| Compound | Symmetry | Case | Method | Remark | Result |
|---|---|---|---|---|---|
| Ca2FeAlO5 | Ima2 | - | r²SCAN+U | - | net magnetic moment μ 0.00 μB per atom |
| LaPaTe₄ | R3̄m | - | r²SCANh | - | total (electronic + ionic) dielectric constant 21.5 |
| rock salt magnesium sulphide | - | - | Boltzmann equation in r²SCAN+rVV10 | - | fraction of the phonon thermal conductivity carried by interband tunneling at 300 K (r2SCAN BTE) 0.98 %; lattice thermal conductivity anisotropy ratio κ_max/κ_min at 300 K (BTE, r2SCAN) 1.00; lowest principal lattice thermal conductivity at 300 K from the phonon Boltzmann equation with r2SCAN force constants 19.05 W/m-K; average relative linewidth ⟨Γ/ω⟩ at 300 K from the r2SCAN phonon Boltzmann equation 1.21 %; isotropically averaged lattice contribution to the thermal conductivity at 300 K (vdW-corrected r2SCAN) 19.05 W/m-K |
| C₃N₄Zr₈ | R3̄m | - | isotropic Eliashberg theory in r²SCAN | - | superconducting critical temperature T_c (isotropic Migdal–Eliashberg, r2SCAN) 0.0 K |
| Zr2CuSb3 | P-4m2 | - | r²SCAN, quasi-harmonic to first order | - | α_V/3 at 300 K (r2SCAN) 11.4 ×10⁻⁶ K⁻¹; mean linear CTE (300–1000 K, r2SCAN) 11.6 ×10⁻⁶ K⁻¹; average Grüneisen parameter at 300 K (r2SCAN) 1.80; r2SCAN thermal pressure coefficient at 300 K 3.28 MPa/K |
| Nd3Rh3Si | C2/m | - | DFT (r2SCAN) | - | ρ 8.36 g/cm3; energy above the convex hull of competing phases 32 meV per atom; DOS at the Fermi level 0.50 per eV per atom |
| wolframite-type nickel(II) tungstate | - | - | DFT (r2SCAN) | without scattering by spins | phononic thermal conductivity κ_ph parallel to the crystallographic a axis at 300 K from the BTE at the r2SCAN level 8.56 W/m-K; lattice thermal conductivity along the b axis at 300 K (BTE, r2SCAN) 7.06 W/m-K; κ_L,c(300 K) from DFT (r2SCAN) + phonon BTE 12.21 W/m-K; average lattice thermal conductivity κ_L at 300 K without isotope scattering (Boltzmann transport equation, r2SCAN) 9.36 W/m-K; lattice thermal conductivity along the most conductive direction at 300 K (BTE, r2SCAN) 12.23 W/m-K |
| SiPN3 | Pmn21 | element: P | r²SCAN-L | - | site-averaged ³¹P magnetic shielding σ_iso 331 ppm; spread of ³¹P magnetic shielding constants among crystallographic sites 0 ppm |